DFT results

When In3GaN4 (space group Pm) (+1.5% biaxial strain in the (001) plane, other dimensions held) is calculated with DFT-LDA, the strain-induced change in total energy is 6.001 meV atom⁻¹ and the mean in-plane stress σ∥ (positive = tensile) is 5.020 GPa. We ran MACE-MPA-0 (machine-learned potential) on Co3Cu2 (space group Immm) (uniaxial strain ε = -0.8% along [100]) and found that its strain-induced change in total energy is 0.477 meV atom⁻¹ and its stress along the uniaxial loading direction (positive for tension) is -1.709 GPa. We ran EAM (force field) on Fe6PtPd5 (space group P4/mmm) (uniaxial strain ε = -0.8% along [100]) and found that its strain-induced change in total energy is 0.402 meV atom⁻¹ and its stress along the uniaxial loading direction (positive for tension) is -1.212 GPa. When Mg2ZnO3 (space group P-3m1) (-1.5% uniaxial strain along [0001]) is calculated with PBEsol+D3(BJ), the strain-induced change in total energy is 1.959 meV atom⁻¹ and the stress along the uniaxial loading direction (positive for tension) is -4.509 GPa. When BaSrZr2O6 (space group P4/mmm) (uniaxial strain ε = +2.4% along [001]) is calculated with TPSS, the strain-induced change in total energy is 6.879 meV atom⁻¹ and the stress along the uniaxial loading direction (positive for tension) is 6.190 GPa. We ran DFT-LDA on wurtzite ZnO (+4.5% shear, axes [11-20] and [0001]) and found that its strain-induced change in total energy is 2.704 meV atom⁻¹ and its τ_shear is 1.697 GPa. We ran GGA-PBE on an atomically thin sheet of WReO6 (biaxial in-plane strain ε = +2.4%) and found that its strain-induced change in total energy is 20.02 meV atom⁻¹ and its avg. in-plane σ2D (tension > 0) is 7.188 N/m. We ran MACE-MPA-0 (machine-learned potential) on HfZr2Ni3Al3 (space group Amm2) (+3% biaxial strain parallel to (001)) and found that its strain-induced change in total energy is 17.07 meV atom⁻¹ and its mean in-plane stress σ∥ (positive = tensile) is 5.405 GPa. When ordered Mg0.5Zn0.5O (space group Pmmn) (uniaxial strain ε = +2.4% along [001]) is calculated with rigid-ion Morse (force field), the strain-induced change in total energy is 4.284 meV atom⁻¹ and the stress along the uniaxial loading direction (positive for tension) is 6.047 GPa. We ran GGA-PBEsol on LiMgN (space group Pnma) (-1.5% biaxial strain in the (100) plane) and found that its strain-induced change in total energy is 3.608 meV atom⁻¹ and its mean in-plane stress σ∥ (positive = tensile) is -3.549 GPa. When ordered In0.25Al0.75N (space group Cm) (uniaxial strain ε = -0.5% along [001]) is calculated with GGA-PBEsol, the strain-induced change in total energy is 0.244 meV atom⁻¹ and the stress along the uniaxial loading direction (positive for tension) is -1.256 GPa. When ordered AlP0.75As0.25 (space group Amm2) (-3.6% (001) biaxial strain, out-of-plane dimension fixed) is calculated with GFN1-xTB (tight binding), the strain-induced change in total energy is 29.67 meV atom⁻¹ and the mean in-plane stress σ∥ (positive = tensile) is -6.727 GPa.